{"formula": "low-density amorphous InGaZnO4 (4.75 g/cm³)", "case": "O atom (bonded to 2 In, 1 Ga and 1 Zn; to 1 In, 1 Ga and 2 Zn without the defect; 2.63 Å from the defect) at interstitial H (charge -1; as a hydroxyl; nearest metals Zn at 2.4 Å, In at 2.7 Å, In at 2.8 Å, Zn at 2.9 Å and In at 2.9 Å)", "xc": "LAK on r²SCAN geometries", "remark": "such values missed their lab check; a learned potential made the glass; metals trap two of the electrons, and in HSE06 such forms are almost never as stable as charge +1; includes a lasting rearrangement of the glass", "C_Q (e²qQ/h) of ¹⁷O [MHz]": 1.91}